Simulation summary

We ran r2SCAN (Freysoldt) on 3-fold VO beside both dopants in (Al, Mg) co-doped polar HfO2 with Δμ(O) = −2 eV and found that its energy depth of the first captured electron is 0.830 eV, its optical trap depth of the first electron is 1.96 eV, its effective correlation energy U is 0.176 eV and its binding energy E_bind is 2.28 eV.